Computed values

crystal, case, functional, remark, result
solid Ga(C5H7O3)3 (C5H7O3 has SMILES COC(=O)C=C(C)[O-]), "hypothetical molecular crystal isostructural with its aluminum counterpart, space group P-1, 2 formula units per primitive cell", rev-vdW-DF2, "this method missed its lab check on differences between like compounds; melting and decomposition are ignored; this method overstates metal-organics' vapor pressures, on average over tenfold; a very soft mode may overstate the entropy and pressure; this functional's sublimation energies depend on the pseudopotentials", log10 of the vapor pressure in Pa (25 °C) -4.1; log10 of the vapor pressure in Pa (75 °C) -0.6; log10 of the vapor pressure in Pa (125 °C) 2.0; log10 of the vapor pressure in Pa (175 °C) 4.0; sublimation temperature at a vapor pressure of 1 Torr 401 K
solid Nb2(OiPr)8(OMe)2, "molecular crystal, space group P-1, 1 formula unit per primitive cell, hypothetical packing copied from the Ta analogue", rev-vdW-DF2, "this method missed its lab check on differences between like compounds; melting and decomposition are ignored; this method overstates metal-organics' vapor pressures, on average over tenfold; a very soft mode may overstate the entropy and pressure; this functional's sublimation energies depend on the pseudopotentials", log10 of the vapor pressure in Pa (25 °C) -4.0; log10 of the vapor pressure in Pa (75 °C) -0.5; log10 of the vapor pressure in Pa (125 °C) 2.1; log10 of the vapor pressure in Pa (175 °C) 4.1; sublimation temperature at a vapor pressure of 1 Torr 399 K
solid Mg4(OiPr)4(Me)4, "crystalline molecular solid, P2/c symmetry, primitive-cell Z = 2", r2SCAN-D4//rev-vdW-DF2, "the same calculation in rev-vdW-DF2 missed its lab check on differences between like compounds; melting and decomposition are ignored; this method overstates metal-organics' vapor pressures, on average over tenfold", log10 of the vapor pressure in Pa (25 °C) -3.6; log10 of the vapor pressure in Pa (125 °C) 1.9; log10 of the vapor pressure in Pa (175 °C) 3.7; log10 of the vapor pressure in Pa (225 °C) 5.1; sublimation temperature at a vapor pressure of 1 Torr 404 K